Computed values

Stillinger-Weber (force field) gives Cd2Zn2Se3Te (Pm) (+4.5% shear strain between [001] and [010]) a strain energy per atom of 5.309 meV/atom and a τ of 1.408 GPa.

GGA-PBEsol gives ordered Mg₀.₅Zn₀.₅Se₀.₂₅Te₀.₇₅ (P4̄m2) ([100], [001] shear strain component = +2.25%) a strain energy per atom of 0.868 meV/atom and a τ of 0.431 GPa.

HSE06 hybrid DFT gives beta-MnB (biaxially strained by -2% in the (100) plane) (remark: doubtful) a strain energy per atom of 9.187 meV/atom and an average in-plane stress (tensile positive) of -7.873 GPa.

SevenNet-0 (machine-learned potential) predicts that infinite-layer CuCaO₂ (-2% axial strain in the [100] direction) has a strain energy per atom of 2.978 meV/atom and an applied uniaxial stress (σ > 0 for tension) of -4.047 GPa.

GGA-PBEsol predicts that ordered Hf₀.₅Zr₀.₅O₂ (Pmn2₁) (-3% axial strain in the [100] direction) has a strain energy per atom of 8.131 meV/atom and an applied uniaxial stress (σ > 0 for tension) of -8.949 GPa.

SevenNet-0 (machine-learned potential) gives Cr3Si (Fm-3m) (+1.6% uniaxial strain along [001], other dimensions held) a strain energy per atom of 2.608 meV/atom and an applied uniaxial stress (σ > 0 for tension) of 4.505 GPa.

r2SCAN meta-GGA gives ZnTe (F4̄3m) (+1% axial strain in the [111] direction) a strain energy per atom of 0.735 meV/atom and an applied uniaxial stress (σ > 0 for tension) of 0.823 GPa.

mBEEF predicts that SnHf₃O₈ (I4̄2m) (+3.6% biaxial (001) strain at constant perpendicular cell length) has a strain energy per atom of 47.19 meV/atom and an average in-plane stress (tensile positive) of 18.40 GPa.

GGA-PBEsol gives Mo₂AgLaO₈ (I4̄) (biaxially strained by -1.5% in the (001) plane) a strain energy per atom of 2.788 meV/atom and an average in-plane stress (tensile positive) of -2.241 GPa.

CHGNet 0.3.0 (machine-learned potential) gives Bi₂Ba₂O₂S₃ (C2/m) (-2.25% biaxial (100) strain at constant perpendicular cell length) a strain energy per atom of 3.632 meV/atom and an average in-plane stress (tensile positive) of -1.171 GPa.

MACE-MPA-0 (machine-learned potential) predicts that Ag₃RbTe₂ (P3̄m1) (+1.6% biaxial (0001) strain at constant perpendicular cell length) (remark: doubtful: it relaxed to a cell whose proportions differ from the given one's by over 8%) has a strain energy per atom of 1.748 meV/atom and an average in-plane stress (tensile positive) of 0.443 GPa.

r2SCAN meta-GGA gives BaPb3O4 (I4mm) (+1.5% uniaxial strain along [100]) a strain energy per atom of 1.257 meV/atom and an applied uniaxial stress (σ > 0 for tension) of 1.271 GPa.

GGA-PBEsol predicts that Sc₂SSe₂ (Immm) (biaxially strained by +1.5% in the (001) plane) has a strain energy per atom of 4.590 meV/atom and an average in-plane stress (tensile positive) of 2.281 GPa.

PET-OMAD-S (machine-learned potential) gives Mg₆SSe₂Te₃ (Pm) (biaxially strained by -1.2% in the (100) plane) a strain energy per atom of 1.470 meV/atom and an average in-plane stress (tensile positive) of -0.693 GPa.

PET-OMAD-S+D3(BJ) (machine-learned potential) predicts that ordered MgS₀.₅Se₀.₅ (R3̄m) (biaxially strained by +1% in the (0001) plane) has a strain energy per atom of 1.695 meV/atom and an average in-plane stress (tensile positive) of 1.488 GPa.

SevenNet-l3i5 (machine-learned potential) gives AlPdCaSi₂ (I4̄m2) (biaxially strained by +2.4% in the (100) plane) a strain energy per atom of 9.502 meV/atom and an average in-plane stress (tensile positive) of 3.442 GPa.

rVV10 predicts that ordered Hf₀.₈Ti₀.₂S₁.₂Se₀.₈ (P3m1) (-1% axial strain in the [11̄00] direction) has a strain energy per atom of 0.746 meV/atom and an applied uniaxial stress (σ > 0 for tension) of -1.169 GPa.

HSE06 hybrid DFT gives Al₃InN₃As (R3m) (biaxially strained by +1.5% in the (0001) plane) (remark: doubtful) a strain energy per atom of 5.301 meV/atom.

GGA-PBEsol gives K2CoF2Br2 (C2/m) (+2% biaxial strain in the (001) plane, other dimensions held) (remark: doubtful: two programs disagree under PBEsol) a strain energy per atom of 3.346 meV/atom.

SCAN+rVV10 predicts that SnSiGe2 (Pmm2) (-2.4% uniaxial strain along [100], other dimensions held) has a strain energy per atom of 6.390 meV/atom and an applied uniaxial stress (σ > 0 for tension) of -3.413 GPa.

MS2 gives Ga3P2As (P3m1) (-2.25% biaxial strain in the (0001) plane) a strain energy per atom of 13.81 meV/atom and an average in-plane stress (tensile positive) of -4.676 GPa.

GGA-PBEsol gives LaCaNaBr₆ (P3) (biaxially strained by -2.25% in the (112̄0) plane) a strain energy per atom of 4.618 meV/atom and an average in-plane stress (tensile positive) of -1.202 GPa.

PET-MAD-S 1.6 (machine-learned potential) gives Cu3AsS4 (P-43m) (+3% biaxial strain in the (111) plane, other dimensions held) a strain energy per atom of 18.18 meV/atom and an average in-plane stress (tensile positive) of 4.926 GPa.

GGA-PBEsol gives zinc-blende BeS (F-43m) (+2% uniaxial strain along [110]) a strain energy per atom of 2.818 meV/atom and an applied uniaxial stress (σ > 0 for tension) of 3.187 GPa.